crystal & space group & case & theory & volume [Å³/atom] \\
\hline
Sn$_3$Ge$_2$Si$_3$ & P3m1 & at a pressure of 1.5 GPa & PET-OMat-S (machine-learned potential) & 26.0 \\